amorphous In-Ga-Zn oxide (In:Ga:Zn = 1:2:1), Ga atom (bonded to 5 O; 3.32 Å from the defect) at interstitial H (charge +1; as a hydroxyl; nearest metals Ga at 2.5 Å, Ga at 2.5 Å, In at 2.6 Å, Ga at 2.9 Å and Ga at 3.3 Å) by LAK on r2SCAN geometries (remark: such values missed their lab check; a learned potential made the glass) => ⁷¹Ga QCC (C_Q) 8.6 MHz
hexagonal gallium mononitride [P6$_3$mc], B4 structure, tensile axis ∥ [10$\bar{1}$0], uniaxial stress state by RPBE (remark: not checked against measurements) => engineering strain corresponding to the ideal tensile strength 16.5 %
rutile TiO2, (101) film at -2% biaxial strain, space group P21/c, the ideal rutile cell's axes by LDA (remark: the same calculation in PBEsol on the r2SCAN+rVV10 structure missed its lab check) => optical dielectric constant ε$_{opt}$ (E ∥ a) 7.61, high-frequency relative permittivity ε$_∞$ in the b direction 7.52, ε$_∞$ (E ∥ c) 8.76
gas-phase reaction Ti(vinyl)(OMe)3 → Ti(OMe)3 + vinyl by a collision-limit estimate on PBE0-D3(BJ) (remark: not checked against measurements) => log10 of an upper bound on the high-pressure rate constant in s⁻¹ at 200 °C -8.4, log10 of an upper bound on the high-pressure rate constant in s⁻¹ at 300 °C -3.3, log10 of an upper bound on the high-pressure rate constant in s⁻¹ at 400 °C 0.3
prereaction complex for HfI$_4$(g) + Si(NH$_2$)(OSiH$_3$)$_3$(g) → Hf(NH$_2$)I$_3$(g) + SiI(OSiH$_3$)$_3$(g), singlet; second reactant: a molecular model of an amino group on oxide; surface modeled: silicon oxynitride by r2SCAN-D4//ωB97X-D3(BJ) (remark: not checked against measurements) => enthalpy relative to the separated reactants at 298 K -96.9 kJ mol⁻¹
Al$_{0.75}$Sc$_{0.25}$N (wurtzite, compensated vacancies, cation sites 2.08% vacant, N sites 2.08% vacant), stress-free, Al$_{35}$Sc$_{12}$N$_{47}$ SQS supercell, one configuration, monodomain by r2SCAN+rVV10 => piezoelectric coefficient e$_{33}$ 2.47 C m⁻², piezoelectric coefficient e$_{31}$ -0.63 C m⁻², piezoelectric coefficient e$_{15}$ -0.22 C m⁻², thin-film piezoelectric stress constant e31,f (clamped) -2.02 C m⁻²
gas-phase reaction Cu(hfac)2 + H2 → CuH(hfac) + Hhfac, hfac: hexafluoroacetylacetonato by PBE0-D3(BJ) (remark: not checked against measurements; the saddle lies below the separated products; oxidative addition wasn't searched) => single-step enthalpy of the transition state relative to separated reactants at 298 K 114.1 kJ mol⁻¹, S(TS) − ΣS(separated reactants) at 298 K and 1 bar, one step -94 J/(mol K)
amorphous-phase InGaZnO$_4$, Ga atom (bonded to 4 O; 3.85 Å from the defect) at an O vacancy holding two H (charge +2; as one H on metal and a hydroxyl; the missing O was bonded to 1 In, 1 Ga and 1 Zn; nearest metals Zn at 1.9 Å, Ga at 2.0 Å, In at 2.5 Å, Ga at 2.7 Å and Ga at 3.1 Å) by LAK on r2SCAN geometries (remark: such values missed their lab check; a learned potential made the glass) => ⁷¹Ga QCC (C_Q) 28.1 MHz